- FePtPd₂ (space group P3m1), on the lattice of FeCoPd2: DFT (PBEsol) mean nearest-neighbour (NN) spacing 2.545 Å, mean bond length between the Pt site and its 12 nearest neighbours 2.649 Å
- NiAgSn₂ (space group P2₁/m), -4.5% uniaxial strain along [010], other dimensions held: HSE06 hybrid DFT calculated Eg 0.00 eV
- Pd₃Ni₃Ag₂AuGa₆ (space group R3): TM (remark: doubtful: it includes the strain energy of another functional's geometry) formation energy -0.29 eV atom⁻¹
- CdSn₄Se₅ (space group I4/m): PET-OMAD-S (machine-learned potential) V/N 25.5 A^3/atom